Computed values

ZnPtS2 in P2/m / r2SCAN+rVV10 / magnetic moment per atom 0.0 μB/atom
LiK$_{7}$Si$_{8}$ in Pa$\bar{3}$, No. 205 / r2SCAN / E$_{form}$ -0.2 eV per atom